TM predicts that MgCdSc3Ag (I4/mmm) ((110) biaxial strain, ε = +1%) has a near-Fermi-level density of states (DOS, window half-width ≈ 0.4 eV) of 0.983 states/eV per atom.

HSE06+D3(BJ) predicts that NbW3SSe7 (P3m1) (pressurized to 4.5 GPa) has a near-Fermi-level density of states (DOS, window half-width ≈ 0.4 eV) of 0.168 states/eV per atom.

HSE06+D3(BJ) predicts that C18H8N4Te2 (C2/m) ((001) biaxial strain, ε = -2%) has a near-Fermi-level density of states (DOS, window half-width ≈ 0.4 eV) of 0.063 states/eV per atom.

r2SCAN+rVV10 gives Ni5O8 (F-43m) (remark: doubtful) a near-Fermi-level density of states (DOS, window half-width ≈ 0.4 eV) of 0.402 states/eV per atom and a maximum site-projected spin moment of 1.630 μ_B.